First-principles data

CaNiGe in C2/m | DFT (r2SCAN) | energy of formation: -0.56 eV/atom
AgF₆Sb in R3̄, rhombohedral | DFT (r2SCAN) | energy of formation: -2.22 eV/atom
CSc₄Si₂ in C2/m, monoclinic | DFT (r2SCAN) | energy of formation: -0.71 eV/atom
Nb₂Si₂V in P4/mbm, tetragonal | DFT (r2SCAN) | energy of formation: -0.67 eV/atom